Simulation summary

Compound & Case & Theory & Distance from the Zn atom to its nearest neighbour, C (charge +4) [Å] & Displacement of the Zn atom from the lattice site (charge +4) [Å] & Distance from the Zn atom to its nearest neighbour, Si (charge +3) [Å] & Displacement of the Zn atom from the lattice site (charge +3) [Å] & Distance from the Zn atom to its nearest neighbour, Si (charge +2) [Å] & Displacement of the Zn atom from the lattice site (charge +2) [Å] \\
\hline
4H-SiC & $\mathrm{Zn_{C}}$ defect, 2b site, CN = 4 (Si), d$_{avg}$ = 1.88 Å & DD-RSH-CAM & 2.14 & 1.31 & 2.23 & 0.14 & 2.23 & 0.10 \\